{"formula": "ReFe", "sg": "Pmma", "xc": "HISS", "DOS within ~0.4 eV of EF [states/eV per atom]": 0.653}
{"formula": "tetragonal ZnIn2GeN4", "sg": "I-42m, no. 121", "xc": "r2SCAN", "calculated Eg^dir [eV]": 0.773}
{"formula": "trigonal Sr2CdO3(10-10) slab", "sg": "P-3m1, no. 164", "case": "d_slab = 9.2 Å", "xc": "HSE06", "electron affinity [eV]": 2.13}
{"formula": "TiV3Ru2Si4", "sg": "Amm2", "xc": "PBEsol", "formation energy [eV atom⁻¹]": -0.56}
{"formula": "monoclinic MoWRe2S4Te4", "sg": "Cm, no. 8", "xc": "vdW-DF-cx", "remark": "doubtful: it includes the strain energy of another functional's geometry", "energy relative to the composition-weighted average of MoReS2Te2 and WReS2Te2 in their Cm forms [meV/atom]": 0.694}
{"formula": "Mg2Ge2SbAs3", "sg": "C2", "xc": "r2SCAN", "V/N [Å³/atom]": 26.2}
{"formula": "cubic HfV2O7", "sg": "Pa-3, no. 205", "xc": "DD-r2SCANH", "calculated largest gap near EF [eV]": 5.312, "calculated energy gap between occupied and unoccupied states [eV]": 5.312}
{"formula": "monoclinic TiSn3S8", "sg": "C2/m, no. 12", "case": "indium incorporated on the tin sublattice (site 1 of 2), 1 out of 6", "xc": "HSE06", "calculated largest gap near EF [eV]": 0.899, "calculated energy gap between occupied and unoccupied states [eV]": 0.000}